First-principles data

α-cristobalite SiO2(101) with a single-silanol density of 4.9 nm⁻², band of the rock of CH3 bonded to Si (the 2nd highest in wavenumber of 4 such; one mode per cell) at the reacting site after the step O-H* + SiMe3Cl → O-SiMe2Cl* + CH4, 1.6 nm² cell; GGA-PBEsol (remark: not checked against measurements; the product may have lower forms; rough, from few k-points); in-plane infrared intensity I_x + I_y per cell: 160 km/mol
Si(100)-(2×1), with one OH and one H on each dimer, and every OH on the same side of the row, band of the rock of CH3 bonded to Si (mixed with the antisymmetric Si-C stretch of CH3 bonded to Si; the 2nd highest in wavenumber of 3 such; 2 modes per cell) at the reacting site after the step O-H* + SiMe3(NMe2) → O-SiMe3* + HNMe2, 1.2 nm² cell; GGA-PBEsol (remark: not checked against measurements; the product may have lower forms; rough, from few k-points); in-plane infrared intensity I_x + I_y per cell: 58 km/mol